Crystal; System; Functional; Interlayer binding energy of the bilayer [J m⁻²]
C; sheet, two layers, parallel, C over a hollow; DFT (LDA); 0.150